Relaxed structures from a DFT study of interstitial H at the Ga core of the 30° Shockley partial in GaSb (F-43m)

They can include metastable forms and reference structures, such as a clean host or a free molecule. Learned potentials proposed many of the starting structures, and made any amorphous part.

The defect in the dipole's cell (Ga288HSb288, net moment 0.9 μB), relaxed in r2SCAN:
577
Lattice="23.1983 -21.2788 1.0439 21.9976 21.2788 -0.9209 0 0 17.3492" pbc="T T T"
Sb 13.515 10.186 -0.391
Ga 31.074 11.06 -0.312
Sb 18.603 6.641 -0.201
Sb 26.13 6.619 -0.166
Ga 21.115 7.514 -0.166
Ga 28.626 7.498 -0.223
Sb 21.083 10.169 -0.179
Sb 28.591 10.15 -0.228
Ga 23.59 11.046 -0.174
Ga 16.038 11.073 -0.249
Sb 16.054 13.738 -0.197
Ga 18.58 14.607 -0.151
Ga 26.09 14.586 -0.166
Ga 18.671 3.987 -0.128
Ga 26.204 3.966 -0.108
Sb 23.59 13.703 -0.135
Sb 26.119 17.242 -0.086
Ga 23.829 0.428 0.049
Sb 18.653 17.264 -0.027
Ga 21.172 18.15 -0.027
Sb 14.018 -0.482 0.148
Ga 16.461 0.451 0.057
Ga 14.035 -3.145 0.304
Ga 29.057 -3.105 0.253
Sb 34.03 -3.973 0.407
Ga 11.608 -6.831 0.502
Ga 34.19 -6.631 0.547
Sb 11.627 -4.216 0.508
Sb 9.077 -7.586 0.64
Ga 6.607 -3.132 0.772
Sb 6.651 -0.454 0.934
Ga 4.215 0.48 1.047
Sb 44.597 -0.461 1.184
Ga 42.118 0.44 1.258
Sb 4.567 3.121 1.305
Ga 7.123 3.99 1.374
Sb 36.987 -0.41 1.499
Sb 7.181 6.651 1.477
Ga 37.317 4.046 1.623
Sb 37.357 6.687 1.667
Ga 9.718 7.506 1.689
Sb 12.36 3.046 1.829
Sb 34.83 3.218 1.829
Ga 32.363 7.556 1.8
Sb 32.341 10.197 1.827
Ga 12.262 11.113 1.751
Ga 14.866 3.979 1.946
Sb 14.81 6.639 1.859
Sb 29.888 6.627 1.936
Sb 17.308 10.184 1.93
Ga 27.34 11.033 1.949
Sb 10.368 -0.676 2.004
Ga 29.953 3.97 2.001
Sb 22.373 6.624 2.012
Ga 17.328 7.524 1.953
Ga 24.876 7.502 2.003
Sb 24.841 10.156 1.991
Ga 19.824 11.06 1.985
Sb 19.834 13.718 2.023
Sb 27.33 13.685 1.983
Ga 22.345 14.596 2.045
Sb 32.549 -0.442 2.127
Sb 19.941 3.092 2.064
Sb 27.466 3.081 2.063
Ga 22.444 3.97 2.075
Sb 22.404 17.254 2.135
Ga 24.909 18.149 2.111
Sb 25.132 -0.457 2.208
Ga 20.096 0.442 2.24
Ga 27.627 0.427 2.163
Sb 17.608 -0.449 2.287
Ga 12.735 0.439 2.261
Sb 20.262 -18.17 2.387
Ga 22.764 -17.269 2.35
Sb 22.832 -14.613 2.432
Ga 25.342 -13.727 2.441
Ga 22.827 -6.643 2.439
Sb 22.763 -3.989 2.368
Ga 17.751 -3.104 2.394
Ga 25.265 -3.11 2.37
Ga 17.848 -13.712 2.499
Sb 17.852 -11.061 2.524
Sb 25.364 -11.069 2.473
Ga 20.349 -10.179 2.475
Ga 27.879 -10.19 2.518
Sb 20.325 -7.525 2.456
Sb 27.87 -7.531 2.49
Ga 15.311 -6.664 2.537
Sb 15.27 -4.009 2.482
Sb 30.329 -3.983 2.478
Ga 30.386 -6.643 2.573
Ga 10.336 -3.265 2.614
Ga 32.837 -3.062 2.558
Sb 32.945 -11.092 2.681
Ga 12.848 -10.226 2.663
Sb 12.833 -7.583 2.694
Sb 35.51 -7.488 2.742
Ga 34.842 0.705 2.665
Ga 7.824 -6.717 2.826
Sb 7.841 -4.073 2.886
Sb 38.025 -3.858 2.864
Ga 38.026 -6.517 2.99
Ga 8.113 0.453 2.993
Ga 40.563 -3.171 3.208
Sb 3.053 -0.461 3.22
Ga 0.579 0.453 3.287
Sb 40.924 -0.507 3.421
Sb 8.433 3.069 3.528
Ga 38.472 0.382 3.587
Sb 38.545 3.081 3.741
Ga 10.999 3.887 3.921
Sb 10.996 6.578 3.89
Ga 36.112 7.555 3.852
Sb 13.519 10.184 3.946
Ga 33.629 4.165 3.991
Sb 33.591 6.773 3.984
Ga 13.516 7.506 4.002
Ga 31.092 11.05 4.021
Sb 18.597 6.632 4.137
Ga 28.636 7.511 4.11
Sb 28.597 10.163 4.107
Ga 16.037 11.08 4.083
Sb 16.055 13.748 4.107
Sb 16.15 3.092 4.158
Sb 31.212 3.083 4.156
Ga 18.665 3.976 4.212
Ga 26.207 3.965 4.226
Sb 26.141 6.621 4.168
Ga 21.109 7.51 4.172
Sb 21.085 10.167 4.155
Ga 23.592 11.048 4.163
Sb 23.602 13.706 4.199
Ga 18.581 14.598 4.202
Ga 26.106 14.592 4.17
Sb 26.16 17.252 4.248
Ga 31.29 0.399 4.301
Sb 23.714 3.085 4.254
Sb 18.661 17.254 4.311
Ga 21.169 18.15 4.324
Sb 21.392 -0.45 4.394
Sb 28.812 -0.46 4.386
Ga 16.291 0.446 4.425
Ga 23.88 0.434 4.369
Sb 24 -18.162 4.512
Ga 26.521 -17.261 4.525
Ga 21.505 -3.104 4.527
Sb 13.79 -0.476 4.543
Ga 19.023 -17.273 4.574
Sb 19.085 -14.615 4.649
Sb 26.595 -14.605 4.614
Ga 21.584 -13.726 4.61
Sb 21.597 -11.068 4.641
Ga 24.103 -10.185 4.638
Sb 24.084 -7.529 4.618
Ga 26.594 -6.653 4.644
Ga 19.073 -6.646 4.626
Sb 19.014 -3.993 4.56
Sb 26.529 -3.998 4.566
Ga 14.006 -3.126 4.644
Ga 29.033 -3.106 4.607
Ga 29.119 -13.724 4.678
Sb 29.156 -11.061 4.7
Ga 16.603 -10.184 4.703
Sb 16.58 -7.535 4.691
Sb 14.118 -11.09 4.799
Ga 31.682 -10.177 4.82
Sb 31.698 -7.502 4.763
Ga 11.544 -6.655 4.848
Sb 34.28 -3.877 4.754
Ga 34.218 -6.559 4.852
Sb 11.52 -3.984 4.861
Sb 9.07 -7.579 4.978
Ga 6.67 -3.145 5.103
Ga 36.911 -3.119 5.145
Sb 6.92 -0.478 5.21
Ga 34.905 0.695 5.177
Ga 4.42 0.453 5.336
Sb 44.524 -0.46 5.561
Ga 42.045 0.446 5.644
Sb 4.596 3.111 5.631
Sb 37.174 -0.495 5.72
Ga 7.138 3.982 5.692
Sb 7.192 6.646 5.801
Ga 37.346 4.056 5.921
Sb 37.365 6.694 5.998
Ga 9.724 7.504 6.019
Sb 34.877 3.193 6.082
Ga 12.257 11.107 6.084
Sb 12.321 3.027 6.186
Sb 14.798 6.621 6.202
Ga 32.353 7.571 6.185
Sb 32.338 10.207 6.187
Ga 14.847 3.954 6.292
Ga 29.942 3.976 6.303
Sb 22.375 6.625 6.346
Sb 29.881 6.632 6.275
Ga 17.319 7.511 6.289
Ga 24.878 7.5 6.335
Sb 17.306 10.173 6.259
Sb 24.84 10.154 6.328
Ga 19.825 11.045 6.323
Ga 27.339 11.029 6.289
Sb 27.324 13.679 6.328
Sb 32.75 -0.386 6.409
Sb 19.946 3.093 6.399
Sb 27.457 3.084 6.404
Ga 22.448 3.971 6.411
Sb 19.847 13.703 6.359
Ga 22.356 14.592 6.377
Ga 24.927 18.155 6.437
Ga 20.122 0.443 6.535
Ga 27.578 0.43 6.545
Sb 22.424 17.25 6.465
Sb 17.642 -0.454 6.556
Sb 25.097 -0.459 6.574
Sb 20.253 -18.166 6.731
Ga 22.758 -17.265 6.693
Sb 22.759 -3.989 6.712
Ga 17.751 -3.108 6.716
Ga 25.26 -3.111 6.714
Sb 22.829 -14.609 6.772
Ga 17.855 -13.707 6.831
Ga 25.339 -13.717 6.781
Sb 25.369 -11.059 6.809
Ga 20.351 -10.177 6.815
Sb 20.323 -7.524 6.8
Sb 27.886 -7.517 6.825
Ga 22.824 -6.644 6.781
Sb 15.271 -4.013 6.8
Sb 30.38 -3.958 6.795
Ga 32.905 -3.025 6.83
Ga 12.568 0.422 6.762
Sb 17.854 -11.058 6.864
Ga 27.887 -10.178 6.856
Ga 15.317 -6.667 6.861
Ga 30.407 -6.623 6.901
Sb 32.944 -11.096 7.016
Ga 12.847 -10.227 6.965
Sb 12.836 -7.587 6.959
Sb 35.474 -7.493 7.069
Ga 10.305 -3.261 7.141
Ga 7.818 -6.728 7.171
Ga 38.009 -6.646 7.325
Sb 7.816 -4.088 7.261
Sb 38.054 -3.982 7.407
Ga 40.595 -3.121 7.52
Sb 3.117 -0.454 7.482
Ga 7.939 0.479 7.5
Ga 0.643 0.456 7.567
Sb 10.291 -0.668 7.753
Sb 40.772 -0.454 7.802
Sb 8.394 3.091 7.885
Ga 38.279 0.475 7.951
Sb 38.514 3.136 8.089
Sb 10.984 6.583 8.232
Ga 36.108 7.561 8.184
Ga 10.977 3.898 8.27
Ga 33.644 4.003 8.301
Sb 33.625 6.661 8.308
Ga 13.508 7.506 8.339
Sb 13.515 10.183 8.281
Sb 28.591 10.15 8.447
Ga 16.043 11.052 8.419
Ga 31.074 11.061 8.363
Sb 16.07 13.714 8.45
Sb 16.169 3.088 8.494
Sb 31.178 3.111 8.483
Ga 18.672 3.986 8.547
Sb 18.603 6.64 8.474
Sb 26.129 6.62 8.508
Ga 21.115 7.511 8.51
Ga 28.625 7.498 8.452
Sb 21.084 10.167 8.497
Ga 23.592 11.044 8.502
Sb 23.591 13.702 8.542
Ga 18.592 14.595 8.527
Ga 26.092 14.585 8.511
Ga 31.409 0.466 8.553
Sb 23.707 3.083 8.593
Ga 26.202 3.968 8.566
Sb 26.122 17.241 8.595
Sb 18.668 17.254 8.625
Ga 21.187 18.151 8.646
Sb 21.337 -0.45 8.744
Sb 28.912 -0.45 8.685
Ga 23.828 0.43 8.722
Ga 16.461 0.45 8.731
Sb 24.015 -18.161 8.841
Sb 14.018 -0.482 8.823
Ga 19.018 -17.271 8.918
Ga 26.534 -17.263 8.851
Sb 26.602 -14.606 8.942
Ga 21.58 -13.725 8.95
Sb 18.994 -3.989 8.899
Sb 26.554 -3.987 8.895
Ga 21.485 -3.103 8.863
Ga 29.07 -3.101 8.927
Sb 19.08 -14.612 8.989
Ga 29.128 -13.734 9.008
Sb 21.602 -11.067 8.978
Sb 29.158 -11.067 9.034
Ga 16.591 -10.188 9.041
Ga 24.108 -10.182 8.976
Sb 16.563 -7.535 9.032
Sb 24.094 -7.525 8.953
Ga 19.057 -6.644 8.965
Ga 26.605 -6.644 8.977
Ga 14.035 -3.145 8.979
Sb 14.094 -11.068 9.135
Sb 31.693 -7.501 9.102
Sb 34.224 -3.877 9.098
Ga 31.681 -10.178 9.156
Ga 11.608 -6.83 9.177
Ga 34.214 -6.563 9.2
Sb 11.626 -4.216 9.183
Sb 9.077 -7.585 9.316
Ga 6.609 -3.133 9.45
Ga 36.776 -3.035 9.557
Sb 6.653 -0.455 9.61
Ga 4.218 0.48 9.724
Sb 44.605 -0.46 9.856
Ga 42.129 0.443 9.922
Sb 4.568 3.121 9.98
Ga 7.123 3.99 10.048
Sb 36.947 -0.399 10.091
Sb 7.18 6.65 10.151
Ga 37.317 4.051 10.296
Sb 37.354 6.69 10.336
Ga 9.716 7.502 10.363
Ga 12.255 11.1 10.423
Sb 12.36 3.045 10.504
Sb 34.834 3.209 10.502
Sb 14.81 6.637 10.533
Ga 32.361 7.557 10.476
Sb 32.34 10.197 10.503
Ga 14.866 3.978 10.621
Sb 29.887 6.627 10.611
Ga 17.328 7.52 10.628
Sb 17.308 10.18 10.607
Ga 27.34 11.033 10.625
Sb 10.369 -0.676 10.681
Sb 19.941 3.093 10.74
Sb 27.463 3.084 10.737
Ga 29.951 3.971 10.678
Sb 22.373 6.624 10.688
Ga 24.875 7.501 10.679
Sb 24.841 10.155 10.667
Ga 19.824 11.056 10.662
Sb 19.834 13.715 10.705
Sb 27.331 13.684 10.659
Ga 22.346 14.595 10.721
Sb 32.522 -0.443 10.805
Ga 27.622 0.43 10.838
Ga 22.444 3.97 10.751
Sb 22.398 17.253 10.816
Ga 24.905 18.149 10.79
Sb 25.128 -0.456 10.88
Ga 12.736 0.438 10.936
Ga 20.096 0.443 10.915
Ga 22.767 -17.267 11.024
Sb 22.757 -3.989 11.036
Ga 25.257 -3.109 11.034
Sb 17.608 -0.449 10.961
Sb 20.266 -18.169 11.06
Sb 22.834 -14.612 11.106
Ga 25.344 -13.726 11.115
Sb 25.367 -11.068 11.146
Ga 20.348 -10.179 11.148
Sb 20.324 -7.525 11.129
Ga 22.825 -6.643 11.111
Sb 30.352 -3.98 11.141
Ga 17.75 -3.103 11.069
Ga 17.847 -13.712 11.172
Sb 17.851 -11.061 11.197
Ga 27.883 -10.188 11.191
Sb 27.874 -7.529 11.162
Ga 15.311 -6.664 11.211
Ga 30.39 -6.64 11.243
Sb 15.27 -4.009 11.157
Ga 32.87 -3.061 11.207
Ga 12.847 -10.225 11.338
Ga 10.338 -3.265 11.29
Ga 34.816 0.695 11.339
Sb 32.94 -11.097 11.355
Sb 12.833 -7.583 11.369
Sb 35.475 -7.5 11.409
Ga 7.825 -6.717 11.502
Ga 38.011 -6.656 11.647
Sb 7.843 -4.074 11.563
Sb 38.072 -3.996 11.686
Ga 8.113 0.452 11.669
Ga 40.615 -3.128 11.84
Sb 3.051 -0.461 11.895
Ga 0.577 0.452 11.964
Sb 40.895 -0.472 12.074
Ga 38.429 0.392 12.195
Sb 8.432 3.068 12.203
Sb 38.545 3.085 12.406
Ga 36.11 7.552 12.524
Ga 10.999 3.885 12.595
Sb 10.994 6.575 12.565
Sb 13.514 10.18 12.621
Ga 33.627 4.156 12.663
Sb 33.59 6.766 12.657
Ga 13.514 7.503 12.675
Ga 31.093 11.05 12.697
Sb 16.15 3.092 12.834
Sb 31.208 3.078 12.831
Sb 18.596 6.634 12.815
Sb 26.141 6.621 12.844
Ga 21.109 7.509 12.848
Ga 28.636 7.511 12.786
Sb 21.084 10.167 12.833
Sb 28.598 10.162 12.783
Ga 23.592 11.048 12.839
Ga 16.035 11.07 12.762
Sb 16.047 13.737 12.804
Ga 26.106 14.592 12.845
Sb 23.713 3.085 12.929
Ga 18.665 3.977 12.889
Ga 26.206 3.965 12.903
Sb 23.601 13.706 12.876
Ga 18.573 14.602 12.877
Sb 26.158 17.252 12.924
Ga 23.88 0.433 13.045
Ga 31.282 0.395 12.991
Sb 18.619 17.261 12.99
Ga 21.144 18.149 12.997
Sb 21.392 -0.451 13.069
Sb 28.804 -0.46 13.058
Ga 16.292 0.447 13.101
Sb 23.999 -18.163 13.188
Ga 19.023 -17.272 13.246
Ga 26.52 -17.262 13.2
Sb 19.014 -3.993 13.234
Sb 26.514 -4.002 13.224
Ga 21.505 -3.104 13.2
Sb 13.792 -0.476 13.218
Sb 19.084 -14.614 13.322
Sb 26.594 -14.606 13.288
Ga 21.583 -13.726 13.283
Sb 21.596 -11.068 13.314
Ga 24.101 -10.187 13.31
Sb 24.081 -7.531 13.29
Ga 26.592 -6.657 13.314
Ga 19.073 -6.647 13.3
Ga 14.008 -3.126 13.32
Ga 29.011 -3.108 13.251
Ga 29.118 -13.725 13.353
Sb 29.155 -11.062 13.374
Ga 16.603 -10.186 13.377
Sb 16.58 -7.536 13.365
Sb 31.695 -7.503 13.436
Sb 34.252 -3.87 13.447
Sb 14.118 -11.092 13.472
Ga 31.681 -10.179 13.496
Ga 11.546 -6.656 13.524
Ga 34.214 -6.553 13.534
Sb 11.523 -3.984 13.537
Sb 9.071 -7.58 13.653
Ga 6.669 -3.145 13.778
Ga 36.859 -3.094 13.864
Sb 6.918 -0.478 13.886
Ga 34.905 0.669 13.85
Ga 4.417 0.451 14.013
Sb 44.509 -0.461 14.231
Ga 42.029 0.443 14.317
Sb 4.594 3.109 14.306
Sb 37.197 -0.474 14.373
Ga 7.136 3.98 14.366
Sb 7.189 6.643 14.476
Ga 37.341 4.049 14.588
Sb 34.874 3.175 14.75
Sb 37.362 6.688 14.671
Ga 9.721 7.5 14.693
Ga 12.252 11.098 14.76
Sb 12.321 3.028 14.861
Sb 14.797 6.622 14.877
Ga 32.355 7.568 14.858
Sb 17.302 10.178 14.942
Sb 32.339 10.205 14.861
Ga 14.846 3.955 14.966
Ga 29.943 3.975 14.978
Sb 22.376 6.625 15.022
Sb 29.882 6.631 14.95
Ga 17.317 7.515 14.966
Ga 24.878 7.5 15.011
Sb 24.84 10.154 15.003
Ga 27.339 11.029 14.963
Ga 19.822 11.05 14.997
Sb 19.839 13.709 15.035
Sb 27.324 13.679 15.003
Sb 32.747 -0.414 15.083
Sb 19.947 3.093 15.075
Sb 27.458 3.082 15.079
Ga 22.448 3.97 15.086
Ga 22.35 14.595 15.051
Sb 22.409 17.253 15.136
Ga 24.915 18.155 15.109
Sb 17.643 -0.455 15.232
Sb 25.096 -0.46 15.249
Ga 20.123 0.442 15.211
Ga 27.578 0.426 15.222
Sb 20.246 -18.168 15.404
Ga 22.752 -17.268 15.367
Sb 22.825 -14.612 15.446
Sb 22.759 -3.991 15.385
Sb 30.308 -3.977 15.44
Ga 17.754 -3.108 15.392
Ga 25.261 -3.113 15.384
Ga 12.568 0.423 15.437
Ga 17.853 -13.711 15.505
Ga 25.334 -13.722 15.455
Sb 17.852 -11.06 15.538
Sb 25.362 -11.065 15.483
Ga 20.349 -10.179 15.489
Ga 27.879 -10.188 15.53
Sb 20.322 -7.525 15.474
Sb 27.873 -7.529 15.499
Ga 15.318 -6.668 15.536
Ga 22.823 -6.645 15.454
Sb 15.274 -4.013 15.476
Ga 32.81 -3.065 15.508
Ga 12.849 -10.23 15.64
Sb 12.837 -7.588 15.634
Ga 30.39 -6.638 15.572
Sb 32.938 -11.101 15.692
Sb 35.457 -7.505 15.748
Ga 7.818 -6.728 15.846
Ga 10.306 -3.261 15.815
Sb 7.817 -4.088 15.935
Ga 37.983 -6.653 16.022
Sb 38.026 -3.991 16.088
Ga 40.568 -3.107 16.223
Sb 3.107 -0.453 16.155
Ga 0.63 0.453 16.241
Ga 7.939 0.479 16.174
H 35.68 -1.619 16.271
Sb 10.291 -0.668 16.426
Sb 40.754 -0.441 16.481
Sb 8.393 3.091 16.559
Ga 38.258 0.486 16.663
Sb 38.513 3.147 16.761
Ga 10.976 3.899 16.945
Sb 10.984 6.584 16.907
Ga 36.111 7.555 16.861
Ga 33.645 3.999 16.969
Sb 33.626 6.657 16.98
Ga 13.508 7.509 17.014
Ga 31.419 0.46 17.226
Sb 16.169 3.089 17.169
Sb 31.18 3.106 17.156
Sb 23.709 3.082 17.269
Ga 36.233 -2.563 17.435
Sb 21.338 -0.452 17.42
Sb 28.918 -0.454 17.36
Sb 24.008 -18.164 17.515
Ga 26.528 -17.268 17.525
Ga 21.492 -3.104 17.54
Ga 19.017 -17.268 17.594
Sb 26.596 -14.613 17.616
Ga 21.58 -13.724 17.624
Sb 24.091 -7.526 17.628
Ga 19.058 -6.645 17.641
Sb 18.998 -3.99 17.575
Sb 26.544 -3.99 17.572
Sb 19.08 -14.61 17.664
Ga 29.12 -13.744 17.684
Sb 21.601 -11.067 17.653
Sb 29.145 -11.081 17.71
Ga 16.591 -10.19 17.716
Ga 24.106 -10.183 17.651
Sb 16.564 -7.536 17.706
Ga 26.602 -6.647 17.653
Sb 14.095 -11.072 17.811
Ga 31.665 -10.198 17.833
Sb 31.666 -7.529 17.778
